Calculated properties

Compound & Symmetry & Functional & K_0 [GPa] \\
\hline
Ca₂LaY & P4mm & DFT (PBEsol) & 25 \\